First-principles data

Task: estimate the r²SCAN+rVV10 result for Cs2TlMnCl6 (Fm-3m).
Answer: density of states N(E) averaged over approximately E_F ± 0.2 eV 0.207 states/eV per atom, spin polarisation of the electronic states near the Fermi level 100 % and maximum local spin moment 4.046 μ_B

Task: estimate the DFT-LDA result for MgZrAl (P-62m).
Answer: density of states N(E) averaged over approximately E_F ± 0.2 eV 0.551 states/eV per atom

Task: estimate the DFT (PBEsol) result for Ru₂AgCu₃ (Amm2).
Answer: density of states N(E) averaged over approximately E_F ± 0.2 eV 1.152 states/eV per atom

Q: What does HSE03 give for the (101) Nb₅Mo₄ surface (I4/mmm) (slab thickness = 12.1 Å)?
A: The density of states N(E) averaged over approximately E_F ± 0.2 eV is 0.765 states/eV per atom.

Task: estimate the r2SCAN meta-GGA result for the (001) surface of MnSb2 (Pa-3) (6.5 Å film).
Answer: density of states N(E) averaged over approximately E_F ± 0.2 eV 0.494 states/eV per atom, spin polarisation of the electronic states near the Fermi level 31.04 % and maximum local spin moment 3.883 μ_B

Task: estimate the r²SCAN+SOC result for the (001) Hf₂RuAu₆ surface (C2/m) (slab thickness = 12.4 Å).
Answer: density of states N(E) averaged over approximately E_F ± 0.2 eV 0.325 states/eV per atom

Q: What does r2SCAN meta-GGA give for the (001) La₃GeS₂ surface (Immm) (slab thickness = 6.3 Å)?
A: The density of states N(E) averaged over approximately E_F ± 0.2 eV is 0.469 states/eV per atom.

Q: What does rMGGAC give for tin sesquiselenide (R-3c) (remark: doubtful: the run may have ended in a false, metastable or unconverged electronic or spin state)?
A: The density of states N(E) averaged over approximately E_F ± 0.2 eV is 0.508 states/eV per atom.

Task: estimate the HSE06 hybrid DFT result for the (100) ScAu₈Ag₂ surface (C2/m) (slab thickness = 14.3 Å).
Answer: density of states N(E) averaged over approximately E_F ± 0.2 eV 0.233 states/eV per atom

Q: What does SG4 give for the (010) Zr₂NiGe₂ surface (C2/m) (slab thickness = 7.9 Å)?
A: The density of states N(E) averaged over approximately E_F ± 0.2 eV is 0.795 states/eV per atom.

Task: estimate the DFT (PBEsol) result for the (100) Au₂Cu₂Sn surface (P4/mbm) (slab thickness = 10.4 Å).
Answer: density of states N(E) averaged over approximately E_F ± 0.2 eV 0.307 states/eV per atom

Q: What does HSE06 hybrid DFT give for the (101) Hf₂NiZnN surface (P4/nmm) (slab thickness = 13.0 Å)?
A: The density of states N(E) averaged over approximately E_F ± 0.2 eV is 0.415 states/eV per atom.